r2SCAN gives CsCl-type NiAl(110) + 7.5 O/nm² (random deposition, annealed) (ensemble average over 2 supercells, each 93 Å² in surface area) (remark: not checked against measurements) a fraction of reflected electrons with conserved in-plane wavevector of 0.32 and a probability of electron reflection into another band of 0.14.